Q: What does a mean-field microkinetic model on r2SCAN+rVV10//rev-vdW-DF2 (worse than guessing on published processes) give for two-step molybdenum thermal ALD on a Mo(110) substrate with a MoO2(acac)2–SiH4 pulse sequence (doses: 10 Pa for 2 s then 100 Pa for 10 s, with 5 s purges, acac: acetylacetonate) (remark: this model missed its lab check; the model has no sink for the precursor's carbon, so any that stays limits growth; no growth of Mo, with solid Si favoured; that may be false, as this functional puts deposition too far uphill)?
A: The net Mo growth per cycle (100 °C) is 0.00 atoms/nm², the net Mo growth per cycle (200 °C) is 0.00 atoms/nm², the net Mo growth per cycle (300 °C) is 0.00 atoms/nm² and the net Mo growth per cycle (400 °C) is 0.00 atoms/nm².